- bare a-Al₂O₃, surface Al atom (bonded to 5 O; 2.4 Å below the adsorbate-free surface's top heavy atom) beside intact adsorbed PH3, coverage 0.90 per nm²: r2SCAN on r2SCAN+rVV10 geometries (remark: one small patch, and a learned potential made the glass) Bader charge of Al (ground state) 2.50 e, Bader charge of Al (with the core hole, counting its charge) 2.96 e
- uncovered (111) face of aluminum, surface Al atom (bonded to 8 Al, and to Ru of the adsorbate; 0.1 Å below the adsorbate-free surface's top heavy atom; one of 2 alike) beside the adsorbed product of the step RuCp2 → Ru(C5H5)* + C5H5*, coverage 0.91 per nm²: r2SCAN on r2SCAN+rVV10 geometries (remark: the product may have lower forms) Bader charge of Al (ground state) 0.74 e, Bader charge of Al (with the core hole, counting its charge) -1.32 e
- F/AlN(0001) at θ = 0.75 F per surface Al, surface Al atom (bonded to 3 N, and to C of the adsorbate; 1.6 Å below the adsorbate-free surface's top heavy atom) beside reacted InMe3 (split into C2H6In (on Al and F) and CH3 (on Al)), coverage 1.00 per nm²: r2SCAN on r2SCAN+rVV10 geometries (remark: the slab has an unscreened polarization field; other products may be lower) Bader charge of Al (ground state) 2.35 e, Bader charge of Al (with the core hole, counting its charge) 2.54 e